| Formula | Space group | Case | Functional | Refractive index n at 589 nm from the HSE06 band structure (below the direct band gap) | Optical birefringence at λ = 589 nm calculated from HSE06 bands (provided ħω is below the direct bandgap) |
|---|---|---|---|---|---|
| orthorhombic calcium titanium oxide | - | wavelength: 589 | HSE06 with independent particles, at 589 nm | 2.22 | 0.004 |
| Ca(N3)2 | Fddd | wavelength: 589 | HSE06 with independent particles, at 589 nm | 1.91 | 0.687 |